Computed values

oxygen vacancy near the interface of (110)-oriented In0.5Ga0.5As with Al2O3, 0.8 Å into the amorphous Al2O3 from interface 2, the lower (110) face of In0.5Ga0.5As against Al2O3, at a site bonded to 2 Al + 1 Ga by HISS (remark: one site in one model; one charge is only metastable; includes a wider rearrangement of the stack; the same calculation in HSE06 missed its lab check) → Et − Ev (0/-1), In0.5Ga0.5As 0.91 eV